Simulation summary

At the binary-encounter-Bethe (BEB) theory on Hartree-Fock orbitals with an ωB97M-V threshold level, gaseous Mo(CO)5(PH3) (name: pentacarbonyl(phosphine)molybdenum) (remark: not checked against measurements; Hartree-Fock's electronic state may differ from DFT's) shows an electron-impact total ionization cross section (TICS) at 8 eV of 0.0785 Å², an electron-impact total ionization cross section (TICS) at 10 eV of 1.26 Å², an electron-impact total ionization cross section (TICS) at 12 eV of 2.36 Å², an electron-impact total ionization cross section (TICS) at 15 eV of 3.92 Å², an electron-impact total ionization cross section (TICS) at 20 eV of 7.48 Å² and an electron-impact total ionization cross section (TICS) at 30 eV of 14.4 Å².

At the binary-encounter-Bethe (BEB) theory on Hartree-Fock orbitals with an ωB97M-V threshold level, gaseous Ir(NMe2) (name: (dimethylamido)iridium) (remark: not checked against measurements; Hartree-Fock's electronic state may differ from DFT's) shows an electron-impact total ionization cross section (TICS) at 8 eV of 0.0931 Å², an electron-impact total ionization cross section (TICS) at 10 eV of 0.633 Å², an electron-impact total ionization cross section (TICS) at 12 eV of 1.57 Å², an electron-impact total ionization cross section (TICS) at 15 eV of 3.20 Å², an electron-impact total ionization cross section (TICS) at 20 eV of 6.25 Å² and an electron-impact total ionization cross section (TICS) at 30 eV of 10.5 Å².

At the binary-encounter-Bethe (BEB) theory on Hartree-Fock orbitals with an ωB97M-V threshold level, gaseous Pt(MeCp)Me (name: methyl(methylcyclopentadienyl)platinum) (remark: not checked against measurements; Hartree-Fock's electronic state may differ from DFT's; a ground state's spin is unsure) shows an electron-impact total ionization cross section (TICS) at 8 eV of 0.118 Å², an electron-impact total ionization cross section (TICS) at 10 eV of 0.847 Å², an electron-impact total ionization cross section (TICS) at 12 eV of 1.93 Å², an electron-impact total ionization cross section (TICS) at 15 eV of 4.22 Å², an electron-impact total ionization cross section (TICS) at 20 eV of 9.03 Å² and an electron-impact total ionization cross section (TICS) at 30 eV of 16.0 Å².

At the binary-encounter-Bethe (BEB) theory on Hartree-Fock orbitals with an ωB97M-V threshold level, gaseous Co(CO)2(NO)(NH3) (name: amminedicarbonyl(nitrosyl)cobalt) (remark: not checked against measurements; its ionization threshold is unsure; Hartree-Fock's electronic state may differ from DFT's; spin-contaminated) shows an electron-impact total ionization cross section (TICS) at 8 eV of 0.0689 Å², an electron-impact total ionization cross section (TICS) at 10 eV of 0.367 Å², an electron-impact total ionization cross section (TICS) at 12 eV of 0.744 Å², an electron-impact total ionization cross section (TICS) at 15 eV of 1.37 Å², an electron-impact total ionization cross section (TICS) at 20 eV of 3.00 Å² and an electron-impact total ionization cross section (TICS) at 30 eV of 6.90 Å².

At the binary-encounter-Bethe (BEB) theory on Hartree-Fock orbitals with an ωB97M-V threshold level, gaseous AlCl(NH3) (name: amminechloroaluminium) (remark: not checked against measurements) shows an electron-impact total ionization cross section (TICS) at 8 eV of 0.0963 Å², an electron-impact total ionization cross section (TICS) at 10 eV of 0.936 Å², an electron-impact total ionization cross section (TICS) at 12 eV of 1.73 Å², an electron-impact total ionization cross section (TICS) at 15 eV of 3.33 Å², an electron-impact total ionization cross section (TICS) at 20 eV of 5.56 Å² and an electron-impact total ionization cross section (TICS) at 30 eV of 8.30 Å².

According to binary-encounter-Bethe (BEB) theory on Hartree-Fock orbitals with an ωB97M-V threshold, gaseous CoCp(CO) (name: carbonyl(cyclopentadienyl)cobalt) (remark: not checked against measurements; Hartree-Fock's electronic state may differ from DFT's) has an electron-impact total ionization cross section (TICS) at 8 eV of 0.0491 Å², an electron-impact total ionization cross section (TICS) at 10 eV of 0.467 Å², an electron-impact total ionization cross section (TICS) at 12 eV of 1.26 Å², an electron-impact total ionization cross section (TICS) at 15 eV of 2.36 Å², an electron-impact total ionization cross section (TICS) at 20 eV of 5.11 Å² and an electron-impact total ionization cross section (TICS) at 30 eV of 9.75 Å².

At the binary-encounter-Bethe (BEB) theory on Hartree-Fock orbitals with an ωB97M-V threshold level, gaseous Mo(O)EtCl (name: chloro(ethyl)oxomolybdenum) (remark: not checked against measurements; Hartree-Fock's electronic state may differ from DFT's; a ground state's spin is unsure) shows an electron-impact total ionization cross section (TICS) at 8 eV of 0.0419 Å², an electron-impact total ionization cross section (TICS) at 10 eV of 0.420 Å², an electron-impact total ionization cross section (TICS) at 12 eV of 0.880 Å², an electron-impact total ionization cross section (TICS) at 15 eV of 2.18 Å², an electron-impact total ionization cross section (TICS) at 20 eV of 5.25 Å² and an electron-impact total ionization cross section (TICS) at 30 eV of 9.68 Å².

At the binary-encounter-Bethe (BEB) theory on Hartree-Fock orbitals with an ωB97M-V threshold level, gaseous Rh(MeCp)(C2H4) (name: (ethylene)(methylcyclopentadienyl)rhodium) (remark: not checked against measurements; Hartree-Fock's electronic state may differ from DFT's) shows an electron-impact total ionization cross section (TICS) at 8 eV of 0.327 Å², an electron-impact total ionization cross section (TICS) at 10 eV of 0.996 Å², an electron-impact total ionization cross section (TICS) at 12 eV of 2.24 Å², an electron-impact total ionization cross section (TICS) at 15 eV of 4.64 Å², an electron-impact total ionization cross section (TICS) at 20 eV of 9.59 Å² and an electron-impact total ionization cross section (TICS) at 30 eV of 17.0 Å².

According to binary-encounter-Bethe (BEB) theory on Hartree-Fock orbitals with an ωB97M-V threshold, gaseous Ga(tBu) (name: (tert-butyl)gallium) (remark: not checked against measurements) has an electron-impact total ionization cross section (TICS) at 8 eV of 0.275 Å², an electron-impact total ionization cross section (TICS) at 10 eV of 0.936 Å², an electron-impact total ionization cross section (TICS) at 12 eV of 1.51 Å², an electron-impact total ionization cross section (TICS) at 15 eV of 2.94 Å², an electron-impact total ionization cross section (TICS) at 20 eV of 6.07 Å² and an electron-impact total ionization cross section (TICS) at 30 eV of 10.5 Å².

According to binary-encounter-Bethe (BEB) theory on Hartree-Fock orbitals with an ωB97M-V threshold, gaseous Mo(C6H6) (name: (benzene)molybdenum) (remark: not checked against measurements; Hartree-Fock's electronic state may differ from DFT's) has an electron-impact total ionization cross section (TICS) at 8 eV of 1.77 Å², an electron-impact total ionization cross section (TICS) at 10 eV of 3.56 Å², an electron-impact total ionization cross section (TICS) at 12 eV of 5.45 Å², an electron-impact total ionization cross section (TICS) at 15 eV of 8.21 Å², an electron-impact total ionization cross section (TICS) at 20 eV of 12.5 Å² and an electron-impact total ionization cross section (TICS) at 30 eV of 18.1 Å².

At the binary-encounter-Bethe (BEB) theory on Hartree-Fock orbitals with an ωB97M-V threshold level, gaseous Hf(NH2)2(NMe2) (name: diamido(dimethylamido)hafnium) (remark: not checked against measurements; Hartree-Fock's electronic state may differ from DFT's) shows an electron-impact total ionization cross section (TICS) at 8 eV of 0.719 Å², an electron-impact total ionization cross section (TICS) at 10 eV of 1.34 Å², an electron-impact total ionization cross section (TICS) at 12 eV of 2.36 Å², an electron-impact total ionization cross section (TICS) at 15 eV of 4.16 Å², an electron-impact total ionization cross section (TICS) at 20 eV of 7.80 Å² and an electron-impact total ionization cross section (TICS) at 30 eV of 12.9 Å².

According to binary-encounter-Bethe (BEB) theory on Hartree-Fock orbitals with an ωB97M-V threshold, gaseous Mn(MeCp)(CO) (name: carbonyl(methylcyclopentadienyl)manganese) (remark: not checked against measurements; Hartree-Fock's electronic state may differ from DFT's) has an electron-impact total ionization cross section (TICS) at 8 eV of 0.231 Å², an electron-impact total ionization cross section (TICS) at 10 eV of 0.879 Å², an electron-impact total ionization cross section (TICS) at 12 eV of 1.79 Å², an electron-impact total ionization cross section (TICS) at 15 eV of 3.12 Å², an electron-impact total ionization cross section (TICS) at 20 eV of 6.59 Å² and an electron-impact total ionization cross section (TICS) at 30 eV of 12.3 Å².